{"compound": "tetragonal Ir4MnGd2As3", "space_group": "No. 115", "method": "LDA+U", "net magnetization [μ_B/atom]": 1.58}
{"compound": "tetragonal Sm4SbSe3", "space_group": "No. 139", "system": "(001)-plane biaxial strain: -1%", "method": "PBEsol", "net magnetization [μ_B/atom]": 2.87}
{"compound": "orthorhombic Ga2MnSbO8", "space_group": "No. 65", "system": "at 20 GPa", "method": "v2-sregTM", "net magnetization [μ_B/atom]": 0.17}
{"compound": "rutile VO2", "space_group": "P42/mnm", "system": "+2.4% uniaxial strain along [110], other dimensions held", "method": "HSE06", "net magnetization [μ_B/atom]": 0.33}
{"compound": "TiP", "space_group": "I41md", "method": "SOGGA11", "net magnetization [μ_B/atom]": 0.22}
{"compound": "hexagonal GaNiU", "space_group": "No. 189", "method": "PBEsol+SOC", "net magnetization [μ_B/atom]": 0.52, "measured": "saturation moment per atom 0.433 μB (single crystal, along c)"}
{"compound": "B2 NpSe", "method": "PBEsol", "net magnetization [μ_B/atom]": 2.31}
{"compound": "monoclinic PdNi2Co3FeMn", "space_group": "No. 15", "method": "r2SCAN", "net magnetization [μ_B/atom]": 1.74}
{"compound": "hexagonal ReMoS4", "space_group": "No. 187", "system": "at 1.5 GPa", "method": "LDA", "net magnetization [μ_B/atom]": 0.00}
{"compound": "rhombohedral VMn3Ag3S8", "space_group": "No. 166", "system": "(0001)-plane biaxial strain: +1.5%, cell clamped out of plane", "method": "BEEF-vdW", "net magnetization [μ_B/atom]": 0.86}
{"compound": "AgNiF4", "space_group": "P21/c", "system": "spins parallel", "method": "HSE06", "net magnetization [μ_B/atom]": 0.17}
{"compound": "Fe2MnNi", "space_group": "Fm-3m", "system": "on the lattice of Fe2MnPt", "method": "rVV10", "net magnetization [μ_B/atom]": 2.24}
{"compound": "cubic Ni7Mo", "space_group": "No. 225", "method": "PBEsol", "net magnetization [μ_B/atom]": 0.16}
{"compound": "orthorhombic AlPt2Mn", "space_group": "No. 65", "method": "EV93", "remark": "not the ground state", "net magnetization [μ_B/atom]": 1.06}
{"compound": "tetragonal Ni4CuCo3", "space_group": "No. 123", "method": "PBEsol", "net magnetization [μ_B/atom]": 0.92}
{"compound": "tetragonal GaV2S4", "space_group": "No. 141", "system": "-1% strain applied along the [110] axis", "method": "HSE06", "net magnetization [μ_B/atom]": 0.00}
{"compound": "rhombohedral RhReSr2O6", "space_group": "No. 148", "method": "r2SCAN+SOC", "net magnetization [μ_B/atom]": 0.18}
{"compound": "tetragonal Ag3Ti2", "space_group": "No. 139", "system": "at 5 GPa", "method": "LDA", "net magnetization [μ_B/atom]": 0.00}
{"compound": "Cr2AlN", "space_group": "P63/mmc", "method": "r2SCAN", "net magnetization [μ_B/atom]": 1.13}
{"compound": "Cu2FeSiS4", "space_group": "Pmn21", "system": "spins up-up-down-down", "method": "TM", "net magnetization [μ_B/atom]": 0.00}
{"compound": "tetragonal Pd15CoMn4", "space_group": "No. 123", "system": "same cell size and shape as Mn4CoNi15", "method": "r2SCAN", "net magnetization [μ_B/atom]": 1.04}
{"compound": "tetragonal Co3YPu4", "space_group": "No. 140", "method": "BEEF-vdW", "remark": "doubtful", "net magnetization [μ_B/atom]": 2.65}
{"compound": "orthorhombic FeNa2Br4", "space_group": "No. 65", "system": "magnetic ordering: UUD", "method": "LDA", "net magnetization [μ_B/atom]": 0.19}
{"compound": "tetragonal AlPu3", "space_group": "No. 99", "method": "optB86b-vdW+U+SOC", "net magnetization [μ_B/atom]": 0.00}